CuCo$_{4}$AlSe$_{8}$ in F$\bar{4}$3m, -1.5% uniaxial strain along [111] by GGA-PBE → volume 18.5 Å³/atom